DFT results

r²SCAN+rVV10 predicts that AgCuHgSnTe4 (101) in I-4 (a half-occupied layer of Te termination above Hg) has an electron work function of 4.87 eV.
DFT-r2SCAN predicts that DyRh2Ge2 (001) in I4/mmm (Ge termination above 2 Rh) has an electron work function of 4.57 eV.
DFT-r2SCAN gives Ca3Ni4Ga4 (211) in I-43m (Ga termination above 2 Ga) an electron work function of 3.63 eV.
DFT-r2SCAN gives Sc3Zn3O (100) in Fd-3m (a half-occupied layer of Sc termination above Sc) an electron work function of 3.20 eV.
DFT-r2SCAN predicts that the (10-11) surface of SrIn3 in P63/mmc (ending in 2 In over Sr) has an electron work function of 3.70 eV.
DFT-r2SCAN predicts that the (100) surface of NbBe2 in Fd-3m (ending in Nb over 2 Be) has an electron work function of 3.31 eV.
DFT-r2SCAN predicts that BiCu3S4 (110) in I-42m (BiCuS2 termination above S) has an electron work function of 4.88 eV.
DFT-r2SCAN predicts that MgHfRhIr (100) in F-43m (a half-occupied layer of MgHf termination above RhIr) has an electron work function of 3.40 eV.
DFT-r2SCAN gives Y4Ni3Pt (100) in Pm (YNi termination above YNi and Ni) an electron work function of 2.99 eV.
DFT-r2SCAN predicts that the (001) surface of CuAg5 in P4/mmm (ending in Ag over Ag, Ag, Ag and Cu) has an electron work function of 4.23 eV.
DFT-r2SCAN gives the (100) surface of VRh in Cmmm (ending in 2 Rh over V) an electron work function of 4.28 eV.
DFT-r2SCAN predicts that the (0001) surface of GdTi6Sn4 in R-3m (ending in 3 Ti over Sn) has an electron work function of 4.13 eV.
DFT-r2SCAN predicts that LiCa2InGe2 (100) in Pnma (LiCa termination above CaIn) has an electron work function of 2.37 eV.
r²SCAN+rVV10 gives La3ZnO (110) in Imma (O termination above La) an electron work function of 3.19 eV.
r²SCAN+rVV10 gives CaY4Bi5 (001) in Immm (Y termination above Bi) an electron work function of 3.98 eV.
r²SCAN+rVV10 predicts that Sc4SbTe4 (101) in C2/m (Sc4SbTe4 termination above Sc4SbTe4) has an electron work function of 4.06 eV.
DFT-r2SCAN predicts that the (001) surface of Ta3SiN in Cmcm (ending in TaSi over Ta) has an electron work function of 3.81 eV.
DFT-r2SCAN predicts that the (10-11) surface of C14 Laves phase NbFe2 in P63/mmc (ending in Nb over 2 Fe) has an electron work function of 4.04 eV.
DFT-r2SCAN gives the (11-2) surface of Ho2Al3Si2 in C2/m (ending in Si over Ho2Al3) an electron work function of 3.87 eV.
DFT-r2SCAN predicts that Mn2TiV3(PO4)6 (10-11) in R3 (O termination above PO, MnO (out of MnO2) and O) has an electron work function of 6.98 eV.
DFT-r2SCAN gives Ca2Fe7O11 (11-1) in C2/m (O termination above FeO) an electron work function of 4.74 eV.
DFT-r2SCAN predicts that La4PtAu3 (011) in Pmm2 (Au termination above Au and La) has an electron work function of 3.74 eV.
DFT-r2SCAN predicts that Zr2Co12P7 (12-31) in P-6 (P termination above 2 P) has an electron work function of 4.51 eV.
DFT-r2SCAN gives Sr3Ru4Ga4 (110) in I-43m (Ga termination above 2 Sr) an electron work function of 3.28 eV.
DFT-r2SCAN gives Pt5Se4 (100) in P21/c (Se termination above Pt) an electron work function of 5.60 eV.
DFT-r2SCAN gives Sc4S3 (010) in Cmmm (Sc2S termination above Sc2S2) an electron work function of 2.94 eV.
r²SCAN+rVV10 gives La3InTe2 (011) in Immm (a half-occupied layer of La termination above Te, La and In) an electron work function of 2.54 eV.
DFT-r2SCAN predicts that Y3Rh2AgIn3 (11-21) in P-62m (Ag termination above In) has an electron work function of 4.00 eV.
r²SCAN+rVV10 predicts that Ag2BeSnTe4 (110) in I-42m (Te termination above 2 Ag) has an electron work function of 5.27 eV.
DFT-r2SCAN predicts that Co6Al5Si (021) in Cmmm (Al termination above Co and Al) has an electron work function of 4.36 eV.
DFT-r2SCAN gives CoSn-type RhPb (0001) (a half-occupied layer of Pb termination above Rh3Pb) an electron work function of 4.18 eV.
DFT-r2SCAN gives Ni4FeS4 (101) in I-42m (a half-occupied layer of Ni termination above S, Ni, S and NiFe) an electron work function of 5.28 eV.